Simulation summary

[DFT-r2SCAN] CrPd8 (I4/mmm), (100) surface plane, t_film = 12.3 Å (remark: not the ground state): density of states within about 0.2 eV of the Fermi level = 1.512 states/eV per atom, spin polarisation near the Fermi level = 47.82 %, largest spin moment on one atom = 3.381 μB
[SOGGA] NiTaTi2 (P4/mmm) (remark: doubtful: it relaxed to a cell whose proportions differ from the given one's by over 8%): density of states within about 0.2 eV of the Fermi level = 0.952 states/eV per atom, mean Fermi velocity = 3.075 10⁵ m/s
[DFT (LDA)] CaLa2Te3 (P-3m1), (10-10) surface plane, t_film = 7.8 Å: density of states within about 0.2 eV of the Fermi level = 1.012 states/eV per atom
[DFT-HSE06] Sc4SrZn5 (P4/mmm), (110) surface plane, t_film = 7.2 Å: density of states within about 0.2 eV of the Fermi level = 0.605 states/eV per atom
[DFT-r2SCAN] ZrAu2, (100) film, about 7 Å thick: density of states within about 0.2 eV of the Fermi level = 0.730 states/eV per atom
[DFT (LDA)] LaZnSi (P63/mmc), (11-20) surface, 8.3 Å film: density of states within about 0.2 eV of the Fermi level = 0.743 states/eV per atom
[BEEF-vdW] FePt5Zn4 (P4/mmm): density of states within about 0.2 eV of the Fermi level = 0.371 states/eV per atom, spin polarisation near the Fermi level = -34.93 %, largest spin moment on one atom = 3.042 μB
[DFT-HSE06] Al2InZr (I-4m2), (100) surface plane, t_film = 8.0 Å (remark: doubtful): density of states within about 0.2 eV of the Fermi level = 0.377 states/eV per atom
[N12] MnFe (P-6m2), (11-20) surface, 4.9 Å film (remark: doubtful): density of states within about 0.2 eV of the Fermi level = 1.409 states/eV per atom, spin polarisation near the Fermi level = 5.56 %, largest spin moment on one atom = 2.497 μB
[DFT-PBEsol] Ag2InMg (Fm-3m), (110) surface plane, t_film = 7.0 Å: density of states within about 0.2 eV of the Fermi level = 0.328 states/eV per atom
[DFT-HSE06] Ca2GaPd2 (C2/c), (010) surface plane, t_film = 11.3 Å: density of states within about 0.2 eV of the Fermi level = 0.388 states/eV per atom
[DFT-PBEsol] CoNi4Pt4 (I4/mmm), (100) surface plane, t_film = 11.9 Å: density of states within about 0.2 eV of the Fermi level = 1.536 states/eV per atom, spin polarisation near the Fermi level = -62.60 %, largest spin moment on one atom = 2.025 μB
[HISS] MgPd4Sc2Sn (R-3m), (11-20) surface plane, t_film = 9.1 Å: density of states within about 0.2 eV of the Fermi level = 0.353 states/eV per atom
[DFT-HSE06] HfZr2NbN4 (P4/mmm), (110) surface, 9.0 Å film: density of states within about 0.2 eV of the Fermi level = 0.251 states/eV per atom
[DFT-r2SCAN] CuNb2 (P4/nmm): density of states within about 0.2 eV of the Fermi level = 0.713 states/eV per atom
[MVS] Cu3Zn (Pm-3m), (111) surface plane, t_film = 4.2 Å (remark: doubtful: the k-mesh, or the interpolation on it, may be too coarse): density of states within about 0.2 eV of the Fermi level = 0.350 states/eV per atom